Crystal & Space group & Method & Result \\
\hline
Ca2Y3S6 & C2/m & DFT-r2SCAN & ΔE$_{f}$ -2.4 eV per atom \\
ScZr2NiCu2Al3 & Amm2 & DFT-r2SCAN & Cu 3d PDOS per atom integrated over occupied states 9.6; occupied Cu 3d band centre relative to E$_{F}$ -3.52 eV; Al 3p PDOS per atom integrated over occupied states 2.6; occupied Al 3p band centre relative to E$_{F}$ -2.87 eV \\
tetragonal Sn$_{2}$AgLi$_{2}$ & I4$_{1}$/amd, No. 141 & DFT-r2SCAN & ω$_{p}$ 4.36 eV; root mean square (RMS) electron velocity on the Fermi surface 8.20 ×10⁵ m/s; resistivity–mean free path product (ρλ) 23.0 ×10⁻¹⁶ Ω m²; minimum plasma frequency 3.76 eV; maximum plasma frequency 4.63 eV; ρλ product along the best axis 20.3 ×10⁻¹⁶ Ω m² \\
triclinic C$_{44}$H$_{22}$F$_{4}$N$_{4}$ & P-1, No. 2 & DFT-HSE06 & computed minimum direct energy gap 0.80 eV; computed band gap in the presence of spin-orbit coupling 0.80 eV \\
trigonal CsReP$_{2}$O$_{8}$ & P-3, No. 147 & DFT-r2SCAN & Re-projected spin moment magnitude from a calculation with spin-orbit coupling 0.89 Bohr magnetons \\
tetragonal Rh$_{3}$MgLa$_{2}$Ge$_{4}$ & P-4m2, No. 115 & DFT-r2SCAN & Bader partial charge averaged over La sites 1.56 e; Bader partial charge averaged over Mg sites 1.55 e; Bader partial charge averaged over Rh sites -0.97 e; Bader partial charge averaged over Ge sites -0.44 e \\
monoclinic Au$_{2}$Pt$_{5}$La$_{5}$ & C2/m, No. 12 & DFT-r2SCAN & Bader partial charge averaged over La sites 1.59 e; Bader partial charge averaged over Pt sites -1.25 e; Bader partial charge averaged over Au sites -0.85 e \\
triclinic NbP$_{2}$S$_{6}$ & P1, No. 1 & r2SCAN+rVV10 & 45 component of the elastic stiffness tensor in Voigt notation -0.4 GPa; 46 component of the elastic stiffness tensor in Voigt notation -3.0 GPa; 56 component of the elastic stiffness tensor in Voigt notation -0.3 GPa \\
Nb5Se2S2 & C2/m & DFT-r2SCAN & Bader partial charge averaged over Nb sites 0.91 e; Bader partial charge averaged over Se sites -1.03 e; Bader partial charge averaged over S sites -1.25 e \\
triclinic AlInSe$_{2}$ & P-1, No. 2 & r2SCAN+rVV10 & computed bandgap energy 0.8 eV \\
tetragonal Sn$_{6}$MgBa & P4/mmm, No. 123 & DFT-r2SCAN & dip position in the reflection spectrum 440 nm; dip reflectance 58 % \\
hexagonal TiScSi & P-62m, No. 189 & DFT-r2SCAN & Sc 3d partial density of states at the Fermi level per eV per Sc atom 0.66; Ti 3d partial density of states at the Fermi level per eV per Ti atom 1.19; Si 3p partial density of states at the Fermi level per eV per Si atom 0.16 \\
hexagonal Sn$_{2}$Ga$_{3}$FeY$_{3}$ & P-62m, No. 189 & DFT-r2SCAN & bulk modulus K 73 GPa \\
monoclinic TmHo$_{2}$Rb$_{3}$O$_{6}$ & C2/m, No. 12 & DFT-r2SCAN & electron effective mass along the a axis 0.54 m_0; m$_{e}$*[010] 0.54 m_0; effective electron mass along c* 0.65 m_0 \\
tetragonal Pt$_{4}$FeY$_{2}$Si$_{3}$ & P-4m2, No. 115 & DFT-r2SCAN & total magnetic moment per atom 0.0 μB per atom \\
orthorhombic TiSe & Pnma, No. 62 & DFT-r2SCAN & 11 component of the elastic stiffness tensor in Voigt notation 182 GPa; 12 component of the elastic stiffness tensor in Voigt notation 77.9 GPa; 13 component of the elastic stiffness tensor in Voigt notation 87.8 GPa; 22 component of the elastic stiffness tensor in Voigt notation 181 GPa; 23 component of the elastic stiffness tensor in Voigt notation 52.1 GPa; 33 component of the elastic stiffness tensor in Voigt notation 178 GPa \\
triclinic C$_{16}$H$_{12}$Cl$_{2}$CuN$_{2}$O$_{6}$ & P-1, No. 2 & r2SCAN+rVV10 & principal EFG component V$_{zz}$ at the Cu site -7.71 ×10²¹ V/m²; asymmetry parameter of the electric field gradient at Cu 0.14; abs(C$_{Q}$) for Cu 41.0 MHz; maximum copper nuclear quadrupole resonance (NQR) frequency 20.6 MHz \\
SbS2 & P21 & r2SCAN+rVV10 & m$_{e}$*[010] 0.23 m_0; conduction-band effective mass at 7° from [10−1] 0.62 m_0; conduction-band effective mass at 13° from [101] 1.7 m_0 \\
monoclinic PaKBr$_{5}$ & C2/c, No. 15 & r2SCAN+rVV10 & principal EFG component V$_{zz}$ at the K site -0.93 ×10²¹ V/m²; asymmetry parameter of the electric field gradient at K 0.38; abs(C$_{Q}$) for K 1.35 MHz; maximum potassium nuclear quadrupole resonance (NQR) frequency 0.691 MHz \\
rhombohedral SnZnRu$_{2}$Sc$_{4}$ & R-3m, No. 166 & DFT-r2SCAN & elastic shear modulus 41.4 GPa; Young's modulus 111 GPa; Poisson's ratio 0.34; density 6.49 g/cm^3; incompressibility K 118 GPa; universal anisotropic index 0.27 \\
triclinic C$_{7}$H$_{10}$O$_{5}$ & P1, No. 1 & r2SCAN+rVV10 & energy above the convex hull 228 meV atom⁻¹; cohesive energy E$_{c}$ 4.66 eV per atom; density 1.59 g/cm^3 \\
NiCrN2 & I-42d & DFT-HSE06 & computed E$_{g}$ (one spin channel) 2.30 eV \\
hexagonal ScYCS & P6$_{3}$mc, No. 186 & DFT-r2SCAN & conduction-band effective mass 0.33 m_0 \\
trigonal Sn$_{2}$Pt$_{2}$ScLa & P-3m1, No. 164 & DFT-r2SCAN & unscreened Drude plasma frequency ħω_p 3.91 eV; lowest of the three principal unscreened plasma energies 3.57 eV; lowest plasmon excitation energy 12.64 eV; solar absorptance at zero transmittance 51 %; visible light transmission (VLT) through a 10 nm film 30 %; width of the energy range where the principal components of Re ε differ in sign 0.00 eV \\